Simulation summary

When Ca₂Sb [I4/mmm, tetragonal] is calculated with r2SCAN+rVV10, the net moment is 0.00 μB/atom. When Mg(BrO3)2 [P-3] is calculated with r2SCAN meta-GGA, the net moment is 0.00 μB/atom. When Sr₂N [R3̄m, rhombohedral] is calculated with r2SCAN+rVV10, the net moment is 0.00 μB/atom. When ThSe₂O₆ [C2/m, monoclinic] is calculated with r2SCAN+rVV10, the net moment is 0.00 μB/atom.